freestanding (-111)-oriented monoclinic Hf0.5Zr0.5O2 (P21/c) thin film with a thickness of 6 cation layers, Hf and Zr in alternate planes, bare, doped with 1 Ca for Hf and 1 O vacancy per 44 Å² cell, dopants in the second cation layer / r2SCAN on r2SCAN+rVV10 geometries (remark: not checked against measurements; includes a move of the O vacancy to the surface) / energy of solution per Ca ion, rock-salt CaO taken up, monoclinic HfO2 given off 0.564 eV per Ca / doping-induced change in the vacuum level difference (dopant-side surface minus opposite surface) -0.72 eV
freestanding (001)-oriented monoclinic HfO2 (P21/c) thin film with a thickness of 6 cation layers, 2×1 cell, bare, doped with 1 Ca for Hf and 1 O vacancy per 53 Å² cell, dopants in the middle layers / one-shot HSE06 on r2SCAN+rVV10 orbitals and geometries (remark: not checked against measurements) / energy of solution per Ca ion, rock-salt CaO taken up, monoclinic HfO2 given off 1.618 eV per Ca
freestanding (110)-oriented rutile TiO2 (P42/mnm) film 6 cation layers thick, 2×1 cell, bare, doped with 1 Ca for Ti and 1 O vacancy per 38 Å² cell, dopants in the outermost cation layer / PBEsol on r2SCAN+rVV10 geometries (remark: not checked against measurements) / solution energy (taking up rock-salt CaO and giving off rutile TiO2) 0.063 eV per Ca / doping-induced change in the vacuum level difference (dopant-side surface minus opposite surface) -0.96 eV